[PBEsol (partly with r²SCAN force constants) + T-matrix and Boltzmann transport] 4H-SiC (space group P63mc), Li on C's site, 4H polytype, quasi-cubic (k) C site, charge -1, Li relaxed off the site, like an interstitial beside a vacancy, no free-carrier scattering, 1e20 defects/cm³, averaged over directions (remark: the same calculation in r2SCAN missed its lab check on dopants that give free carriers; the defect's scattering is probably a little low; from a small supercell, whose images affect the defect strongly): lattice thermal conductivity κ_L at 300 K for a boundary mean free path of 20 nm = 20.8 W/m-K, lattice thermal conductivity κ_L at 300 K for a boundary mean free path of 100 nm = 41.0 W/m-K, lattice thermal conductivity κ_L at 300 K for a boundary mean free path of 1000 nm = 81.2 W/m-K